Compound; Symmetry; Case; Theory; Result; experiment
trigonal InZrSbO6; P321, no. 150; -; r2SCAN+rVV10; cell volume per atom 12.3 Å^3/atom; -
Co2SiO4; Fd-3m; -; r2SCAN+U; "theoretical density 5.15 g/cc; decomposition energy ΔEd (compound minus competing phases) 25 meV atom⁻¹"; density 5.173 g/cm³ (γ (spinel), 296 K, X-ray diffraction)
monoclinic Li2Ca2NdYF12; C2, no. 5; (131) slab; r²SCAN; γ_surf 0.47 J m⁻²; -
hexagonal CaSn8; P63/mmc, no. 194; -; r²SCAN; "theoretical density 5.30 g/cc; E_coh 3.23 eV/atom; density of states at the Fermi level 0.145 per eV per atom"; -